Compound; Space group; Case; Method; Remark; Surface energy per unit area [J m⁻²]
cubic Ba₂AlTaO₆ (barium aluminum tantalate); Fm3̄m, cubic; (110) slab, a different cut; r2SCAN; may be polar; 3.40
Ba2CaB2N4; R-3m; (10-10) surface; r2SCAN+rVV10; may be polar; 1.15
orthorhombic Ba₃Cu₂ScInO₅Te₂ (151) surface; Cmmm, orthorhombic; -; r2SCAN; may be polar; 0.66
Sc31GaSe32S16; C2/m; (100) surface; r2SCAN; -; 1.20
TaWN2; P-6m2; (20-21) surface; r2SCAN; -; 2.02
monoclinic Li₂Mo₂O₇ (lithium dimolybdate); C2/c, monoclinic; (011) slab; r2SCAN+U+rVV10; -; 0.38
tetragonal LaGeSe (102) surface; P4/nmm, tetragonal; -; r2SCAN; -; 0.37
rhombohedral SrTa₂O₆ (strontium metatantalate); R32, rhombohedral; (011̄2) slab; r2SCAN; -; 1.24
trigonal Hf₃Hg₄B₄ (0001) surface; P3̄m1, trigonal; -; r2SCAN; -; 0.43
PtCu3N; Pm-3m; (111) surface; r2SCAN; -; 1.58
orthorhombic YRhGeO₅ (110) surface; Pbam, orthorhombic; -; r2SCAN; may be polar; 1.66
orthorhombic RuSiAsP (120) surface; Pmc2₁, orthorhombic; -; PBEsol; -; 1.19
tetragonal Sr₁₁P₆O₂ (001) surface; P4̄m2, tetragonal; -; r2SCAN; -; 0.59
orthorhombic ScInHfO₅ (013) surface; Pnma, orthorhombic; -; r2SCAN; -; 0.80
cubic K₂TlBiSe₃ (100) surface; P2₁3, cubic; -; r2SCAN+rVV10; -; 0.33
orthorhombic YIrAl (101) surface; Pnma, orthorhombic; -; r2SCAN; -; 1.39